| compound | symmetry | case | theory | remark | result |
|---|---|---|---|---|---|
| Sc₃CoGa₃Ge₂ | #189 | - | OFR2 | - | calculated bandgap 0.00 eV |
| MnCoFe2 | P4/mmm | -0.75% uniaxial strain along [001] | DFT-PBEsol | - | orbital magnetic moment μ_L of the most magnetic species 0.048 μ_B; strain energy 0.301 meV/atom; uniaxial stress (tension positive) -1.158 GPa |
| Ge₂Al₂S₅ | #164 | - | OFR2 | - | mean density of states in a window of roughly ±0.2 eV centred on E_F 0.054 states/eV per atom |
| TlAlPAs | #25 | - | DFT (LDA) | doubtful: it includes the strain energy of another functional's geometry | formation energy per atom -0.14 eV per atom |
| Co₃PtAl₄ | #47 | using the Ru₃PtAl₄ cell parameters | DFT (LDA) | - | magnetic moment per atom 0.16 μB per atom |
| trigonal selenium | - | +1.5% [11-20]/[0001] shear strain | HSE06+BSE | - | median energy of optical transitions 3.651 eV |
| Na2SrSe2 | P-3m1 | - | DFT (r2SCAN) | - | electron effective mass m* 0.25 m₀ |
| PtAgCuAl | #47 | - | PET-MAD-S 1.6 (machine-learned potential) | - | softest optical mode frequency at q = 0 (negative if unstable) 86.97 cm-1 |